First-principles data

compound; system; functional; remark; result
V-substituted TiO2 (rutile phase, 4 V replacing Ti, 1 Ti vacancy, 16 f.u. cell); lowest-energy arrangement identified, zero stress, space group C2, ideal rutile cell setting with a ≤ b; r2SCAN+rVV10; "this method missed its lab check; functionals disagree on how polar it is; the cell is polar, so this may be a frozen ferroelectric's response; undoped rutile TiO2 comes out much too soft"; "polar soft-mode frequency ωSM along a 59 cm^-1; soft-mode frequency ωs in the b direction 59 cm^-1; soft-mode frequency along the c axis 92 cm^-1; ratio of the soft-mode dielectric strength to the ionic permittivity along a 0.25; fraction of the b-axis ionic permittivity due to the soft mode 0.25; fraction of the c-axis ionic permittivity due to the soft mode 0.11"
Mg-substituted rutile TiO2 (8-f.u. supercell, 1 Mg_Ti, 1 oxygen vacancy); most stable structure found, P1 symmetry, (110) film epitaxially constrained to SnO2, axes referred to ideal rutile with a ≤ b; DFT (LDA); "the same calculation in r2SCAN+rVV10 missed its lab check; for one orientation of the dopants; the film keeps a shear from its dopants' order; the cell is polar, so this may be a frozen ferroelectric's response; r2SCAN+rVV10 missed a lab check of how strain shifts anatase's soft mode; undoped rutile TiO2 comes out much too soft"; "polar soft-mode frequency ωSM along a 288 cm^-1; fraction of the b-axis ionic permittivity due to the soft mode 0.13"
rutile TiO2/SnO2 (101) superlattice; 1 cation layers alternating with 3, unstressed Pc phase, parent rutile axes; DFT-PBEsol; "the same calculation in r2SCAN+rVV10 missed its lab check; undoped rutile TiO2 comes out much too soft"; "polar soft-mode frequency ωSM along a 217 cm^-1; soft-mode frequency ωs in the b direction 94 cm^-1; soft-mode frequency along the c axis 384 cm^-1; ratio of the soft-mode dielectric strength to the ionic permittivity along a 0.21; fraction of the b-axis ionic permittivity due to the soft mode 0.28; fraction of the c-axis ionic permittivity due to the soft mode 0.22"
perovskite BaZrO3 with 1 Al_Zr and 1 Ta_Zr substitutions in 8 formula units; lowest arrangement found, stress-free, space group Pm-3m, pseudocubic axes a ≤ b ≤ c; r2SCAN+rVV10; this method missed its lab check; "polar soft-mode frequency ωSM along a 124 cm^-1; soft-mode frequency ωs in the b direction 124 cm^-1; soft-mode frequency along the c axis 124 cm^-1; ratio of the soft-mode dielectric strength to the ionic permittivity along a 0.54; fraction of the b-axis ionic permittivity due to the soft mode 0.54; fraction of the c-axis ionic permittivity due to the soft mode 0.54"
V-doped anatase TiO2 (4 V on Ti sites and 1 Ti vacancy per 12 formula units); most stable arrangement identified, P1 cell fully relaxed at 0 GPa, ideal anatase axis convention with a ≤ b; r2SCAN+rVV10; "this method missed its lab check; the cell is polar, so this may be a frozen ferroelectric's response"; "polar soft-mode frequency ωSM along a 73 cm^-1; soft-mode frequency ωs in the b direction 246 cm^-1; soft-mode frequency along the c axis 352 cm^-1; ratio of the soft-mode dielectric strength to the ionic permittivity along a 0.33; fraction of the b-axis ionic permittivity due to the soft mode 0.10; fraction of the c-axis ionic permittivity due to the soft mode 0.09"